Calculated properties

[a collision-limit estimate on ωB97M-V//PBE0-D3(BJ)] the gas-phase reaction MnCp(C2H4)(CO)2 → MnCp(C2H4)(CO) + CO (remark: not checked against measurements; unsure, as CCSD(T) disagrees): log₁₀ of the upper-bound high-pressure-limit rate coefficient in s⁻¹ at 200 °C = 5.1, log₁₀ of the upper-bound high-pressure-limit rate coefficient in s⁻¹ at 300 °C = 7.6, log₁₀ of the upper-bound high-pressure-limit rate coefficient in s⁻¹ at 400 °C = 9.3
[ωB97M-V//ωB97X-D3(BJ)] gas-phase reaction HfCp2Cl2 + Si(OH)3(Si(OH)3) → Hf(Si(OH)3)Cp2Cl + SiCl(OH)3, second reactant: a molecular model of an oxygen vacancy, which is an Si-Si bond; surface modeled: silica (remark: another of the model's groups binds in the highest saddle, which may lie too low): Eckart tunneling coefficient of the highest-lying transition state at 100 °C = 1, Eckart tunneling coefficient of the highest-lying transition state at 200 °C = 1, Eckart tunneling coefficient of the highest-lying transition state at 300 °C = 1, Eckart tunneling coefficient of the highest-lying transition state at 400 °C = 1
[PBEsol on HSE06 geometries] zinc-blende indium phosphide [F-43m], In monovacancy (V(In)), charge 0, spin 1/2, about Cs symmetry, nucleus: P with 3 P at 2.25 Å, part of the defect, 5.2 Å from the atom with the most spin (remark: a lower, rearranged state exists; the state is in doubt; rough, as it's sensitive to the k-mesh; the isotropic part lacks core polarization; in a test radical the isotropic part was over 25% off the all-electron value): isotropic hfcc a(³¹P) = 4.46 MHz, ³¹P anisotropic hyperfine coupling constant b (A∥ = a + 2b) = 0.74 MHz
[r2SCAN+rVV10] amorphous silicon nitride with excess silicon and 13 at.% incorporated H (SiN:H, simulated as Si52N56H16), reaction Si-H + H2O → Si-OH + H2 of one molecule with one Si-H bond, at one 1.49 Å bond picked for a low transition state and for a low product, with the attacked Si bonded to 2 H and 2 N, and the leaving H to 1 Si, in the product (remark: the glass is a bond-switching model): q_Bader(attacked Si) = 3.05 e, Bader charge of the molecule-derived O = -1.49 e
[scalar-relativistic MP2] isolated neutral V–Hf atom pair, ΔE = E_pair − ΣE_atom, lowest electronic state identified (remark: not checked against measurements; lacks spin-orbit coupling, which matters here; less sure, as one determinant describes the pair poorly): pair potential V(r) at r = 1.8 Å = -0.600 eV, pair potential V(r) at r = 2 Å = -0.758 eV
[B2GP-PLYP-D3(BJ)//ωB97X-D3(BJ)] reaction HfF(OH)3(g) + e⁻ → HfF(OH)2⁺(g) + OH⁻(g) + e⁻ (remark: not checked against measurements): E_th (thermochemical, 0 K) = 10.89 eV
[LAK on r2SCAN geometries] amorphous ternary oxide containing indium and gallium in a mole ratio of 1 to 2, In atom (neighbours O at 2.05, 2.13, 2.14, 2.21, 2.34 and 2.41 Å; nearest metal In at 3.09 Å; 5.46 Å from the defect) at an O vacancy (charge +1; the missing O was bonded to 2 In and 1 Ga; nearest metals Ga at 1.9 Å, In at 2.1 Å, In at 2.7 Å, Ga at 3.5 Å and Ga at 3.5 Å) (remark: not checked against measurements; a learned potential made the glass; the isotropic part lacks core polarization; this form is never the stable one in HSE06): isotropic ¹¹⁵In HFCC = 23.2 MHz, ¹¹⁵In A-tensor principal value (smallest by absolute value) = 21.5 MHz, intermediate-magnitude principal value of the ¹¹⁵In hyperfine tensor = 21.9 MHz, strongest principal hyperfine coupling to the indium-115 nucleus = 26.1 MHz
[ωB97M-V//ωB97X-D3(BJ)] gas-phase dissociative electron attachment e⁻ + Cu(NEtMe) → Cu⁻ + NEtMe (remark: not checked against measurements): E_th (thermochemical, 0 K) = 0.81 eV
[LDA] rutile TiO2 supercell (8 formula units) with 2 V substituting for Ti and 2 N for O, energetically most favorable arrangement found, stress-free (P1), referred to the ideal rutile cell with a ≤ b (remark: the same calculation in r2SCAN+rVV10 missed its lab check; the cell is polar, so this may be a frozen ferroelectric's response; undoped rutile TiO2 comes out much too soft): frequency of the a-polarised soft phonon = 202 1/cm, soft-mode frequency along the b axis = 82 1/cm, frequency of the soft mode polarized along c = 82 1/cm, soft-mode fraction of the ionic dielectric constant along a = 0.43, soft-mode fraction of the ionic dielectric constant along b = 0.11, soft-mode dielectric strength normalised to the sum over all polar phonons (E ∥ c) = 0.12
[r2SCAN+rVV10] Mo(110) with a terrace Cl density of 5.4 per nm², etch step *MoOCl3 + *Cl → MoOCl4(g) (the Mo is an adatom, and takes Cl from the terrace), 1.12 nm² supercell: zero-point correction to the reaction energy to the separated products = -0.02 eV
[r²SCAN] cobalt monosilicide [P213], free-standing (100) slab, 0.66 nm thick,, 12-atomic-layer slab, Co/Si termination on both sides, each cut 0.87 Å above the adjacent Co/Si layer (remark: not checked against measurements; magnetic here, unlike the bulk, perhaps spuriously): excess energy with respect to bulk at 0 K = 0.396 eV atom⁻¹, effective surface energy γ_eff at 0 K (excess energy per nominal area) = 1.98 J m⁻²
[r2SCAN+rVV10] H-passivated Si(100)-2×1 surface made up of H–Si–Si–H dimers, band of the antisymmetric C-H stretch of CH3 bonded to N (one mode per cell) at the reacting site after the step Si-H* + Hf(NEtMe)4 → Si-NEtMe* + HfH(NEtMe)3, 1.2 nm² surface cell (remark: the product may have lower forms): avg. bond length (stretching bonds) = 1.093 angstrom, axial component of the bond's Cartesian interatomic force constant = 29.6 eV/Å²
[rev-vdW-DF2] OH-terminated α-cristobalite SiO2(101) with 4.9 single Si-OH groups per nm², band of the torsion of OH bonded to Si (mixed with the bend of OH bonded to Hf; 2 modes per cell) at the reacting site after the step Hf-O-H* + SiCl4 → Hf-O-SiCl3* + HCl (earlier: HfCl4 binds at O-H and loses Cl as HCl, then H2O replaces the grafted group's Cl with OH, releasing HCl (three times)), 1.6 nm² surface cell (remark: not checked against measurements; the product may have lower forms): infrared intensity per cell for polarization perpendicular to the surface = 9.7 km/mol
[HSE06 on r2SCAN geometries] amorphous In-Ga-Zn oxide (In:Ga:Zn = 2:1:1), In atom (bonded to 6 O; 3.91 Å from the defect) at an O vacancy (charge 0; the missing O was bonded to 2 In and 2 Zn; nearest metals Zn at 1.6 Å, In at 1.9 Å, In at 2.2 Å, Zn at 2.4 Å and In at 3.5 Å) (remark: such values missed their lab check, which had only other elements; a learned potential made the glass; the sign means little, as η is near 1): ¹¹⁵In quadrupolar coupling constant C_Q = -240 MHz
[HSE06] interstitial F in amorphous In-Ga-O with an In/Ga atomic ratio of 2/1, site occupied as fluoride at defect charge -1, In cations 2.25, 2.25 and 2.42 Å from F, electron chemical potential at the CBM, ½F2 reference state (remark: a learned potential made the glass; not checked against measurements; one site in one model): defect formation energy E^f[X^q] for q = -1 = -3.01 eV
[binary-encounter-Bethe (BEB) theory on Hartree-Fock orbitals with an ωB97M-V threshold] gaseous GaH(OH)2, name: hydridodihydroxogallium (remark: not checked against measurements): total electron-impact ionization cross section at 12 eV = 0.0473 Å², total electron-impact ionization cross section at 15 eV = 0.505 Å², total electron-impact ionization cross section at 20 eV = 1.78 Å², total electron-impact ionization cross section at 30 eV = 3.80 Å², total electron-impact ionization cross section at 50 eV = 5.76 Å², total electron-impact ionization cross section at 70 eV = 6.45 Å²